First-principles data

CuBiP2S6 monolayer with the CuInP2S6 prototype structure, paraelectric phase, fully relaxed
functional: GGA-PBEsol
remark: not checked against measurements
energy difference ΔE vs. the polar structure: 205.75 meV per 10-atom cell

CuSbP2S6 monolayer with the CuInP2S6 prototype structure, in a form with the mobile ion in the middle plane, moved towards the phosphorus, on the polar form's lattice
functional: r²SCAN
remark: not checked against measurements
energy difference ΔE vs. the polar structure: 276.21 meV per 10-atom cell

CuAlP2Se6 monolayer with the CuInP2S6 prototype structure, undistorted form, cell fixed to the polar phase
functional: r2SCAN+rVV10
remark: not checked against measurements
energy difference ΔE vs. the polar structure: 60.16 meV per 10-atom cell

CuYP2S6 monolayer with the CuInP2S6 prototype structure, undistorted form, cell fixed to the polar phase
functional: r2SCAN+rVV10
remark: not checked against measurements
energy difference ΔE vs. the polar structure: 179.18 meV per 10-atom cell

a CuInP2S6-type monolayer of CuYP2Se6, in a form that is antipolar, with alternate rows of cells reversed, on the polar form's lattice
functional: GGA-PBEsol
remark: not checked against measurements
energy difference ΔE vs. the polar structure: -103.30 meV per 10-atom cell